Ir4BaGe6(0 0 1) slab [#121], 9.0 Å thick / r2SCAN-L (remark: doubtful: it includes the strain energy of another functional's geometry) / surface energy: 0.87 J/m2
Al2Cu3Pd4 [#164] / GGA-PBEsol / lowest optical phonon at the zone centre (negative if imaginary): 86.05 cm⁻¹
Ca3InN3 [Cmcm], (001) surface, 12.5 Å film / r²SCAN / electron affinity: 3.05 eV
Al3Pt2La2Mg(0 1 0) slab [#8], 10.8 Å thick / MS0 (remark: doubtful: it includes the strain energy of another functional's geometry) / surface energy: 1.35 J/m2
C54 Al2Ru, Co replacing Al, 1 in every 16 substituted / PBEsol+SOC (remark: doubtful: the moment doesn't fit the electron count, so bands are partly filled on this k-mesh) / net spin moment of the cell: 2.783 μB / largest spin moment on one atom: 1.663 μB / largest orbital moment on one atom, in size: 0.143 μB
KOsOCl4, Cs substituting for K in a sheet, 1 in 4 / GGA-PBEsol / work function: 6.57 eV
GeBiTe3 [#162], sheet, 2-layer stack / r2SCAN+D3(BJ) (remark: doubtful) / mean electron mass: 0.12 m_e
Pd3NbMg2(1 0 1) slab [#123], 11.3 Å thick / PET-OMat-S (machine-learned potential) / surface energy: 1.50 J/m2
Nb3AsS6 [#11] / MVS / density of states within about 0.4 eV of the Fermi level: 0.434 states/eV per atom
PdTa8 [#139] / MACE-MPA-0 (machine-learned potential) (remark: without LO-TO splitting) / top optical phonon: 151 cm-1
Cu2Ba2O3(1 0 0) slab [#12], 6.5 Å thick / r²SCAN / electron affinity: 1.42 eV
Ni3Pt2Ir2 [#12] / DFT-LDA / density of states within about 0.4 eV of the Fermi level: 1.573 states/eV per atom / spin polarisation near the Fermi level: -12.27 % / largest spin moment on one atom: 0.515 μB
ScCl2Br [#12] / TASK / computed band gap: 4.27 eV
Zr2Ti3Al [P-62c], neutral Ti-on-Zr antisite, 36-atom cell, from the pure elements / SCAN+rVV10 (remark: doubtful: it includes the strain energy of another functional's geometry) / defect formation energy: 0.17 eV
AgPt4(1 0 1) slab [#87], 9.9 Å thick / DFT-LDA / work function: 5.51 eV
Sn2Ti2ZrSe10, neutral Ti-site vacancy in a sheet, supercell of 30 atoms / DFT-LDA (remark: doubtful) / work function: 5.76 eV